First-principles data

Formula & System & Theory & Remark & Result \\
\hline
gaseous Al(SH)3 & name: tris(sulfanyl)aluminium & binary-encounter-Bethe (BEB) theory on G0W0 levels//ωB97X-D3(BJ) & not checked against measurements & total electron-impact ionization cross section at 12 eV 0.916 Å²; total electron-impact ionization cross section at 15 eV 3.30 Å²; total electron-impact ionization cross section at 20 eV 7.36 Å²; total electron-impact ionization cross section at 30 eV 12.3 Å²; total electron-impact ionization cross section at 50 eV 15.3 Å²; total electron-impact ionization cross section at 70 eV 15.3 Å² \\
gaseous WF6(SMe2) & name: (dimethyl sulfide)hexafluorotungsten & binary-encounter-Bethe (BEB) theory on G0W0 levels//ωB97X-D3(BJ) & not checked against measurements & total electron-impact ionization cross section at 12 eV 0.136 Å²; total electron-impact ionization cross section at 15 eV 0.808 Å²; total electron-impact ionization cross section at 20 eV 4.33 Å²; total electron-impact ionization cross section at 30 eV 10.8 Å²; total electron-impact ionization cross section at 50 eV 17.3 Å²; total electron-impact ionization cross section at 70 eV 19.6 Å² \\
gaseous CH3CF=CH2 & name: 2-fluoropropene & binary-encounter-Bethe (BEB) theory on G0W0 levels//ωB97X-D3(BJ) & not checked against measurements & total electron-impact ionization cross section at 12 eV 0.238 Å²; total electron-impact ionization cross section at 15 eV 0.700 Å²; total electron-impact ionization cross section at 20 eV 2.31 Å²; total electron-impact ionization cross section at 30 eV 5.09 Å²; total electron-impact ionization cross section at 50 eV 7.68 Å²; total electron-impact ionization cross section at 70 eV 8.44 Å² \\
gaseous Hf(CH2SiMe3)Cl3 & name: trichloro(trimethylsilylmethyl)hafnium & binary-encounter-Bethe (BEB) theory on G0W0 levels//ωB97X-D3(BJ) & not checked against measurements & total electron-impact ionization cross section at 12 eV 0.523 Å²; total electron-impact ionization cross section at 15 eV 4.12 Å²; total electron-impact ionization cross section at 20 eV 11.7 Å²; total electron-impact ionization cross section at 30 eV 21.7 Å²; total electron-impact ionization cross section at 50 eV 29.1 Å²; total electron-impact ionization cross section at 70 eV 30.3 Å² \\
gaseous ZnCl(O2CH) & name: chloro(formato)zinc & binary-encounter-Bethe (BEB) theory on Hartree-Fock orbitals with an ωB97M-V threshold & not checked against measurements & total electron-impact ionization cross section at 12 eV 0.0618 Å²; total electron-impact ionization cross section at 15 eV 0.869 Å² \\
gaseous SiClBr3 & name: tribromochlorosilane & binary-encounter-Bethe (BEB) theory on G0W0 levels//ωB97X-D3(BJ) & not checked against measurements & total electron-impact ionization cross section at 12 eV 0.396 Å²; total electron-impact ionization cross section at 15 eV 3.14 Å²; total electron-impact ionization cross section at 20 eV 7.96 Å²; total electron-impact ionization cross section at 30 eV 13.9 Å²; total electron-impact ionization cross section at 50 eV 18.0 Å²; total electron-impact ionization cross section at 70 eV 18.3 Å² \\
gaseous GeBr2I2 & name: dibromodiiodogermane & binary-encounter-Bethe (BEB) theory on G0W0 levels//ωB97X-D3(BJ) & not checked against measurements & total electron-impact ionization cross section at 12 eV 1.74 Å²; total electron-impact ionization cross section at 15 eV 5.96 Å²; total electron-impact ionization cross section at 20 eV 11.8 Å²; total electron-impact ionization cross section at 30 eV 18.6 Å²; total electron-impact ionization cross section at 50 eV 22.4 Å²; total electron-impact ionization cross section at 70 eV 22.2 Å² \\